Calculated properties

Calculations on the first-order saddle point on the gas-phase protolysis pathway from ZrF₄ + HCOOH to Zr(HCOO)F₃ + HF (on the singlet potential energy surface) with ωB97X-D3(BJ) yield a length of the Zr-F bond being cleaved of 2.34 Å, a Mayer bond order (MBO) of the Zr–F bond being broken of 0.28, a length of the H-O bond being cleaved of 1.55 Å, a Mayer bond order (MBO) of the H–O bond being broken of 0.14, an incipient Zr–O bond distance of 2.16 Å and a Mayer bond order of the forming Zr-O bond of 0.73.